DFT results

With r2SCAN+rVV10, we obtain for indium on the cadmium site (InCd) (site 6 of 6) in cadmium sulfide (Cm) (substitution level 1/18) (remark: doubtful) a substitution energy of 0.94 eV. With PET-OMAD-S (machine-learned potential), we obtain for germanium on the indium site (GeIn) (11-fold site) in Ag₆In₄Sr (P3) (substitution level 1/12) a substitution energy of 0.29 eV. Calculations on Mo substituting for Ta in Ti3Ta2C4 (C2/m) (1 in 6) with r2SCAN yield a substitution energy of 0.86 eV. With r2SCAN, we obtain for gallium on the germanium site (GaGe) in CoCrGe (P6₃/mmc) (substitution level 1/12) (remark: doubtful) a substitution energy of 0.13 eV. With SevenNet-0 (machine-learned potential), we obtain for Ru substituting for Fe in L12 Ni3Fe (Pm-3m) (1 in 8) a substitution energy of 0.85 eV. With r2SCAN, we obtain for Ga substituting for Al (next to 11 Al, 2 Cu, 1 Ir and 1 Ru) in RuIrCu2Al8 (C222) (1 in 24) a substitution energy of 0.34 eV. Calculations on Al substituting for Zn in B2 YZn (Pm-3m) (1 in 16) with PBEsol yield a substitution energy of -0.22 eV. With PBEsol, we obtain for tin on the indium site (SnIn) (11-fold site) in In₂Pd (C2/m) (substitution level 1/24) a substitution energy of -0.12 eV. With r2SCAN, we obtain for magnesium on the iridium site (MgIr) in D019 Ir₃W (P6₃/mmc) (substitution level 1/18) a substitution energy of 0.79 eV. Calculations on Mn substituting for Co in TiCoNiZn (I-4m2) (1 in 8) with PBEsol yield a substitution energy of 0.84 eV. Calculations on In substituting for V in VS (P-6m2) (1 in 18) with PBEsol yield a substitution energy of 4.54 eV. With PBEsol, we obtain for Sb substituting for Te (site 1 of 3) in Hg6SSe2Te3 (P1) (1 in 9) a substitution energy of 0.83 eV. With r2SCAN+rVV10, we obtain for nickel on the iridium site (NiIr) in In₆Ir (P4/mmm) (substitution level 1/4) a substitution energy of 0.32 eV. With optB86b-vdW, we obtain for bismuth on the tin site (BiSn) (site 2 of 2) in ordered Zr₀.₅Ti₀.₅SnSe₄ (P3m1) (substitution level 1/6) (remark: doubtful: it includes the strain energy of another functional's geometry) a substitution energy of 0.90 eV. With PET-OMat-S (machine-learned potential), we obtain for germanium on the gallium site (GeGa) in ordered AgGaS₁.₅Te₀.₅ (C2) (substitution level 1/8) a substitution energy of 1.49 eV. Calculations on tin on the arsenic site (SnAs) (site 4 of 4) in AlAs₄In₆P₃ (Cm) (substitution level 1/12) with r2SCAN yield a substitution energy of 0.64 eV. Calculations on Ni substituting for Au in AuGa (Pnma) (1 in 16) with HSE06 yield a substitution energy of -0.26 eV. Calculations on hafnium on the zirconium site (HfZr) in Ba₂O₆RhZr (Fm-3m) (substitution level 1/4) with MACE-MPA-0 (machine-learned potential) yield a substitution energy of -0.61 eV. With optB88-vdW, we obtain for silicon on the indium site (SiIn) (site 2 of 3) in ordered In₀.₆Al₀.₄P₀.₂Sb₀.₈ (Cm) (substitution level 1/9) (remark: doubtful: it includes the strain energy of another functional's geometry) a substitution energy of 0.90 eV. Calculations on La substituting for Sr (site 2 of 2) in Sr2ZnAl3 (Cm) (1 in 8) with PBEsol yield a substitution energy of -0.62 eV. With r2SCAN+SOC, we obtain for P substituting for Ge (site 1 of 11) in SnGe11 (Pm) (1 in 44) (remark: doubtful: it includes the strain energy of another functional's geometry) a substitution energy of 0.57 eV. With BEEF-vdW, we obtain for nickel on the aluminum site (NiAl) in Al₂LaY (Fm-3m) (substitution level 1/16) (remark: doubtful) a substitution energy of 0.59 eV. With LDA, we obtain for lanthanum on the strontium site (LaSr) (10-fold site) in tristrontium silicate (I4/mcm) (substitution level 1/12) (remark: doubtful: it includes the strain energy of another functional's geometry) a substitution energy of 1.42 eV. Calculations on Nb substituting for Ta in TaWN (P4/nmm) (1 in 8) with LDA (remark: doubtful: it includes the strain energy of another functional's geometry) yield a substitution energy of -0.12 eV. With optB88-vdW, we obtain for platinum on the zirconium site (PtZr) in monoclinic zirconia (substitution level 1/8) (remark: doubtful: it includes the strain energy of another functional's geometry) a substitution energy of 10.20 eV. With WC, we obtain for Au substituting for Pd (site 3 of 3) in Pt3Pd5 (R-3m) (1 in 20) (remark: doubtful: it includes the strain energy of another functional's geometry) a substitution energy of 0.14 eV. With r2SCAN+D3(BJ)-ATM+SOC, we obtain for calcium on the yttrium site (CaY) in Mg₂Pd₃Y (P4/mmm) (substitution level 1/4) a substitution energy of 0.44 eV. Calculations on nickel on the gallium site (NiGa) in D03 Fe₃Ga (Fm-3m) (substitution level 1/8) with PET-OMat-S (machine-learned potential) yield a substitution energy of 0.61 eV. Calculations on arsenic on the tellurium site (As_Te) (site 2 of 4) in S₄Te₄VW₃ (P3m1) (substitution level 1/16) with LDA (remark: doubtful: it includes the strain energy of another functional's geometry) yield a substitution energy of 0.30 eV. Calculations on hafnium on the niobium site (HfNb) in Al₃NbPd₂ (P4/mmm) (substitution level 1/4) with MACE-MPA-0 (machine-learned potential) yield a substitution energy of -0.32 eV. With MS-PBEl, we obtain for Se substituting for Te in TiSnTe4 (I-4) (1 in 32) (remark: doubtful: it includes the strain energy of another functional's geometry) a substitution energy of -0.50 eV. With PBEsol, we obtain for Nb substituting for V (10-fold site) in VNi (Pnma) (1 in 16) a substitution energy of 0.10 eV.